First-principles data

* Pd6AsS (P21/c), (001)-oriented surface: DFT (r2SCAN) (remark: on (001), with the saddle 0.02 eV below the gas) r2SCAN activation energy for H2 dissociation from the gas phase 0 eV
* Y2IrGe6 (Cmce), (001)-oriented surface: DFT (r2SCAN) (remark: on (001), nearest to Ge) r2SCAN activation energy for H2 dissociation from the gas phase 0.3 eV, E_TS for H2 dissociation in r2SCAN 0.30 eV
* dithionitronium hexafluoroarsenate (C2/m), (11-1)-oriented surface: DFT (r2SCAN) (remark: on (11−1), next to S) r2SCAN activation energy for H2 dissociation from the gas phase 0.96 eV, dissociative chemisorption energy of H2 with fragments on neighbouring sites at the r²SCAN level -0.49 eV, E_TS for H2 dissociation in r2SCAN 0.96 eV
* ruarsite (RuAsS) (P21/c), (100)-oriented surface: DFT (r2SCAN) (remark: on (100), next to Ru and S) r2SCAN activation energy for H2 dissociation from the gas phase 0.6 eV, E_TS for H2 dissociation in r2SCAN 0.60 eV, dissociative chemisorption energy of H2 with fragments on neighbouring sites at the r²SCAN level -0.04 eV
* SrLaAsTe (R3m), (11-20)-oriented surface: DFT (r2SCAN) (remark: on (11−20), next to As and La) r2SCAN activation energy for H2 dissociation from the gas phase 0.05 eV, activation barrier E_a for H2(ads) dissociation calculated with the r2SCAN functional 0.24 eV, E_TS for H2 dissociation in r2SCAN 0.05 eV
* Ni3Ir2Zn4GeSb (Cmmm), (010)-oriented surface: DFT (r2SCAN) (remark: on (010), nearest to Ge) r2SCAN activation energy for H2 dissociation from the gas phase 0.94 eV, E_TS for H2 dissociation in r2SCAN 0.94 eV
* PtTiCl6 (Fdd2), (110)-oriented surface: DFT (r2SCAN) (remark: on (110), nearest to Pt) r2SCAN activation energy for H2 dissociation from the gas phase 0.97 eV, E_TS for H2 dissociation in r2SCAN 0.97 eV
* BaIr3O6 (C2/m), (001)-oriented surface: DFT (r2SCAN) (remark: on (001), next to Ba and O) r2SCAN activation energy for H2 dissociation from the gas phase 0.59 eV, activation barrier E_a for H2(ads) dissociation calculated with the r2SCAN functional 0.76 eV, E_TS for H2 dissociation in r2SCAN 0.59 eV
* Ni7CuGe2Si2 (Pm), (100)-oriented surface: DFT (r2SCAN) (remark: on the Cu side of (100), with the saddle 0.26 eV below the gas) r2SCAN activation energy for H2 dissociation from the gas phase 0 eV
* K2ZnSnO4 (I-4), (100)-oriented surface: DFT (r2SCAN) (remark: on (100), nearest to O and Zn) r2SCAN activation energy for H2 dissociation from the gas phase 0.44 eV, activation barrier E_a for H2(ads) dissociation calculated with the r2SCAN functional 0.60 eV, E_TS for H2 dissociation in r2SCAN 0.44 eV
* Mg8TiHg7 (Pmm2), (114)-oriented surface: DFT (r2SCAN) (remark: on the second side of (114), next to Ti) r2SCAN activation energy for H2 dissociation from the gas phase 0.01 eV, activation barrier E_a for H2(ads) dissociation calculated with the r2SCAN functional 0.38 eV, E_TS for H2 dissociation in r2SCAN 0.01 eV
* NiCuH (P4/mmm), (001) surface: DFT (r2SCAN) (remark: on the Cu side of (001), next to Cu) r2SCAN activation energy for H2 dissociation from the gas phase 0.25 eV, E_TS for H2 dissociation in r2SCAN 0.25 eV, dissociative chemisorption energy of H2 with fragments on neighbouring sites at the r²SCAN level -0.72 eV
* Nb5SbSe3 (Cm), (10-1)-oriented surface: DFT (r2SCAN) (remark: on the second side of (10−1), next to Nb) r2SCAN activation energy for H2 dissociation from the gas phase 0.06 eV, activation barrier E_a for H2(ads) dissociation calculated with the r2SCAN functional 0.42 eV, E_TS for H2 dissociation in r2SCAN 0.06 eV, dissociative chemisorption energy of H2 with fragments on neighbouring sites at the r²SCAN level 0.04 eV
* NiZn3 (P63/mmc), (10-10)-oriented surface: DFT (r2SCAN) (remark: on (10−10), nearest to Ni) r2SCAN activation energy for H2 dissociation from the gas phase 0.62 eV, E_TS for H2 dissociation in r2SCAN 0.62 eV
* Ru3OsP4 (Pm), (011)-oriented surface: DFT (r2SCAN) (remark: on the first side of (011), nearest to Os) r2SCAN activation energy for H2 dissociation from the gas phase 0.08 eV
* Rh4GaGeAs2 (P1), (1-10)-oriented surface: DFT (r2SCAN) (remark: on the second side of (1−10), with the saddle 0.27 eV below the gas) r2SCAN activation energy for H2 dissociation from the gas phase 0 eV
* SrTh3CN3 (Pm-3m), (100)-oriented surface: DFT (r2SCAN) (remark: on the SrThN2 side of (100), next to N, Sr and Th) r2SCAN activation energy for H2 dissociation from the gas phase 0.05 eV, E_TS for H2 dissociation in r2SCAN 0.05 eV
* NaCaZnSiC6 (P3m1), (0001)-oriented surface: DFT (r2SCAN) (remark: on the Na side of (0001), nearest to Na and Si) r2SCAN activation energy for H2 dissociation from the gas phase 0.7 eV, E_TS for H2 dissociation in r2SCAN 0.70 eV, dissociative chemisorption energy of H2 with fragments on neighbouring sites at the r²SCAN level 0.57 eV
* NiAu7 (Fm-3m), (111)-oriented surface: DFT (r2SCAN) (remark: on the NiAu3 side of (111), with the saddle 0.22 eV below the gas) r2SCAN activation energy for H2 dissociation from the gas phase 0 eV
* W8CdZn (C2/m), (001) surface: DFT (r2SCAN) (remark: on (001), next to Cd) r2SCAN activation energy for H2 dissociation from the gas phase 1.96 eV, E_TS for H2 dissociation in r2SCAN 1.96 eV, dissociative chemisorption energy of H2 with fragments on neighbouring sites at the r²SCAN level 1.26 eV
* TiV4MoO9 (P-3), (01-12) surface: DFT (r2SCAN) (remark: on (01−12), next to Mo and O) r2SCAN activation energy for H2 dissociation from the gas phase 0.07 eV, activation barrier E_a for H2(ads) dissociation calculated with the r2SCAN functional 0.48 eV, E_TS for H2 dissociation in r2SCAN 0.07 eV, dissociative chemisorption energy of H2 with fragments on neighbouring sites at the r²SCAN level -0.37 eV
* SrMg2N2 (Pnma), (001)-oriented surface: the study of a molecule's splitting in DFT (r2SCAN, on a path from the gas that only a learned potential relaxed) (remark: on (001)) r2SCAN activation energy for H2 dissociation from the gas phase 0 eV
* HfAsS (P4/nmm), (211)-oriented surface: DFT (r2SCAN) (remark: on (211), nearest to As and Hf) r2SCAN activation energy for H2 dissociation from the gas phase 0.16 eV, activation barrier E_a for H2(ads) dissociation calculated with the r2SCAN functional 0.39 eV, E_TS for H2 dissociation in r2SCAN 0.16 eV
* Rh3SbTe2 (Cmcm), (100)-oriented surface: DFT (r2SCAN) (remark: on (100), next to Rh) r2SCAN activation energy for H2 dissociation from the gas phase 0.09 eV, E_TS for H2 dissociation in r2SCAN 0.09 eV, dissociative chemisorption energy of H2 with fragments on neighbouring sites at the r²SCAN level -0.28 eV
* Tb3Pd3Ga8 (Imm2), (100) surface: DFT (r2SCAN) (remark: on (100), with the saddle 0.04 eV below the gas) r2SCAN activation energy for H2 dissociation from the gas phase 0 eV
* Ni2Cu3Al3 (R-3m), (01-18) surface: DFT (r2SCAN) (remark: on (01−18), nearest to Ni) r2SCAN activation energy for H2 dissociation from the gas phase 0.18 eV
* Ba5In4Se3 (I4/mmm), (001)-oriented surface: DFT (r2SCAN) (remark: on the Ba side of (001), next to Ba and In) r2SCAN activation energy for H2 dissociation from the gas phase 0.68 eV, E_TS for H2 dissociation in r2SCAN 0.68 eV, dissociative chemisorption energy of H2 with fragments on neighbouring sites at the r²SCAN level 0.40 eV
* MgRuAl2 (Fm-3m), (100)-oriented surface: DFT (r2SCAN) (remark: on (100), nearest to Ru) r2SCAN activation energy for H2 dissociation from the gas phase 0.67 eV, E_TS for H2 dissociation in r2SCAN 0.67 eV
* ZnAl2SnAs4 (I-42m), (102) surface: DFT (r2SCAN) (remark: on (102), next to Al and As) r2SCAN activation energy for H2 dissociation from the gas phase 0.57 eV, activation barrier E_a for H2(ads) dissociation calculated with the r2SCAN functional 0.62 eV, E_TS for H2 dissociation in r2SCAN 0.57 eV, dissociative chemisorption energy of H2 with fragments on neighbouring sites at the r²SCAN level -0.43 eV
* Pd3As (I-4), (110)-oriented surface: DFT (r2SCAN) (remark: on (110), next to Pd) r2SCAN activation energy for H2 dissociation from the gas phase 0.03 eV, activation barrier E_a for H2(ads) dissociation calculated with the r2SCAN functional 0.23 eV, E_TS for H2 dissociation in r2SCAN 0.03 eV, dissociative chemisorption energy of H2 with fragments on neighbouring sites at the r²SCAN level -0.39 eV
* Al3C (R-3m), (10-14)-oriented surface: DFT (r2SCAN) (remark: on (10−14), nearest to Al) r2SCAN activation energy for H2 dissociation from the gas phase 0.58 eV, E_TS for H2 dissociation in r2SCAN 0.58 eV
* ScZrSi3Cl (Cmcm), (010) surface: DFT (r2SCAN) (remark: on (010), next to Sc and Si) r2SCAN activation energy for H2 dissociation from the gas phase 1.56 eV, E_TS for H2 dissociation in r2SCAN 1.56 eV, dissociative chemisorption energy of H2 with fragments on neighbouring sites at the r²SCAN level 1.56 eV